4H-silicon carbide, Al_C, 4H polytype, hexagonal (h) C site, charge +4, 1 unpaired electron, Al relaxed off the site, like an interstitial beside a vacancy by r2SCAN meta-GGA (remark: rough, as its electronic state depends on the k-points) → distance from Al to Si (the 4th nearest Si among the neighbors of Al and of its starting site) 2.50 Å, stretching force constant between Al and Si (the 4th nearest Si among the neighbors of Al and of its starting site) 6.3 eV/Å², distance from Al to Si (the 5th nearest Si among the neighbors of Al and of its starting site) 3.74 Å, stretching force constant between Al and Si (the 5th nearest Si among the neighbors of Al and of its starting site) 0.3 eV/Å²